Crystal, Space group, System, Functional, Remark, Bulk resistivity at room temperature [μΩ·cm], experiment
Rh3Sn2S2, R-3m, on the lattice of Ni3Sn2S2, DFT-PBEsol, -, 89, -
hexagonal tantalum diboride, -, "-3.6% uniaxial strain along [11-20], other dimensions held", DFT-r2SCAN, -, 10, unstrained TaB2 (P6/mmm): resistivity 32.5 μΩ cm (300 K)
Nb, Im-3m, at 15 GPa, DFT-PBEsol, doubtful, 14, "Nb (bcc, Im-3m) at ambient pressure: resistivity 15.2 μΩ cm (293 K)"
Nb2ZrC3, P-3m1, -, DFT-PBEsol, -, 22, -
AgAl, P63/mmc, -, DFT-r2SCAN, -, 10, -
Hf2CuAl, P4/mmm, -, DFT-PBEsol, -, 32, -
MAX-phase Ti2CGe, -, -, DFT-PBEsol, -, 16, "resistivity 30 μΩ cm (211 MAX phase, 300 K)"
iridium oxide (IrO2), P42/mnm, +2.4% biaxial strain in the (001) plane, DFT-PBEsol, -, 9, "unstrained IrO2 (rutile, P42/mnm): resistivity 49 μΩ cm (300 K)"
HfMoN2, P-6m2, -, DFT-PBEsol, doubtful, 132, -
LiIn, Pm-3m, on the lattice of LiAg, DFT-r2SCAN, -, 5, -
NbTa2, P-3m1, on the lattice of NbMo2, DFT-PBEsol, -, 14, -
tantalum monoboride (TaB), Cmcm, -, DFT-PBEsol, -, 9, resistivity 100 μΩ cm (293 K)
HfMoC, P3m1, -, DFT-PBEsol, -, 113, -
NbCo2Al, P4/mmm, -, DFT-PBEsol, -, 18, -
C15 LaIr2, -, -, DFT-r2SCAN, -, 53, -
AlB2-type niobium diboride, P6/mmm, -1% biaxial strain in the (11-20) plane, DFT-r2SCAN, -, 9, unstrained NbB2 (P6/mmm): resistivity 12 μΩ cm (293 K)
hexagonal close-packed zinc, -, at 5 GPa, DFT-PBEsol, -, 4, "Zn (hcp, P63/mmc) at ambient pressure: resistivity 5.92 μΩ cm (293 K)"
D022-TiGa3, I4/mmm, +1% biaxial strain in the (001) plane, DFT-PBEsol, -, 13, -
hcp silver, -, "+3% uniaxial strain along [1-100], other dimensions held", DFT-PBEsol, -, 2, unstrained Ag (Fm-3m): resistivity 1.61 μΩ cm (bulk)
rock-salt titanium carbide, Fm-3m, at 3 GPa, DFT-PBEsol, -, 12, "TiC (cubic, Fm-3m) at ambient pressure: resistivity 52.5 μΩ cm"
hexagonal close-packed yttrium, -, -, DFT-PBEsol, -, 51, resistivity 55 μΩ cm
NbVN2, P-6m2, -, DFT-r2SCAN, -, 22, -
B2 MgAg, -, +0.8% biaxial strain in the (110) plane, DFT-PBEsol, -, 4, unstrained MgAg (Pm-3m): resistivity 4.873 μΩ cm
Nb2TaC3, P-3m1, on the lattice of Hf2TaC3, DFT-PBEsol, -, 31, -